DFT results

## VIn2O5 in Cmcm, no. 63
r2SCAN results
formation energy: -2.04 eV per atom

## LaCaBaN2 in P2/m, no. 10
r2SCAN+rVV10 results
remark: doubtful: it includes the strain energy of another functional's geometry
formation energy: -1.12 eV per atom

## SnRu4La4GeSi2 in I4mm, no. 107
HSE06 results
formation energy: -0.82 eV per atom

## Pd8CoFe2 in C2/m, no. 12
r2SCAN results
remark: doubtful: it includes the strain energy of another functional's geometry
formation energy: -0.12 eV per atom

## fergusonite lanthanum niobate
LDA results
remark: doubtful: it includes the strain energy of another functional's geometry
formation energy: -3.49 eV per atom

## TaV5Nb in P-1
PET-OMat-S (machine-learned potential) results
formation energy: 0.05 eV per atom

## SnZr2La in Cmcm, no. 63
TM results
remark: doubtful: it includes the strain energy of another functional's geometry
formation energy: -0.51 eV per atom

## Hf2SeTe3 in Pm, no. 6
r2SCAN results
remark: doubtful: it includes the strain energy of another functional's geometry
formation energy: -1.12 eV per atom

## PbAt2 in P63mc, no. 186, freestanding sheet, 1L nanosheet
r2SCAN+rVV10 results
formation energy: -0.75 eV per atom

## NaCs3Te4 in Immm, no. 71
PBEsol+D3 results
remark: doubtful: it includes the strain energy of another functional's geometry
formation energy: -0.77 eV per atom

## Pb2Sc6S in P-3m1, no. 164
HSE06 results
remark: doubtful: it includes the strain energy of another functional's geometry
formation energy: -0.69 eV per atom

## AgNiCo2 in I4/mmm, no. 139
PET-OMat-S (machine-learned potential) results
formation energy: 0.32 eV per atom

## VCoO4 in C2/m, no. 12
HSE06 results
formation energy: -1.91 eV per atom

## Ag2MgSiS4 in I-42m, no. 121
optB88-vdW results
formation energy: -0.83 eV per atom

## GaNi7P2 in I4/mmm, no. 139
WC results
remark: doubtful: it includes the strain energy of another functional's geometry
formation energy: -0.46 eV per atom

## ZnCu4La5 in P4/mmm, no. 123
r2SCAN+D4 results
remark: doubtful: it includes the strain energy of another functional's geometry
formation energy: -0.13 eV per atom

## Cu6TiY in Pmm2, no. 25
r2SCAN results
formation energy: -0.11 eV per atom

## V2PtTe6 in C2/m, no. 12
r2SCAN+D3(BJ) results
formation energy: -0.42 eV per atom

## Sc2BiSe in R-3m
PBEsol results
formation energy: -1.19 eV per atom

## In2TeSe in P63mc
LDA results
remark: doubtful: it includes the strain energy of another functional's geometry
formation energy: -0.34 eV per atom

## Hf2ZrSe5S in Cm, no. 8
HSE06+D3(BJ) results
remark: doubtful: it includes the strain energy of another functional's geometry
formation energy: -1.59 eV per atom

## AlGa3In2P4Sb2 in Cm, no. 8
PET-MAD-S 1.6 (machine-learned potential) results
formation energy: -0.32 eV per atom

## Nb5TaC3Se6 in Cm, no. 8
HSE06+D3(BJ) results
formation energy: -0.94 eV per atom

## Ir2Bi2TeS in P21
HSE06 results
formation energy: -0.36 eV per atom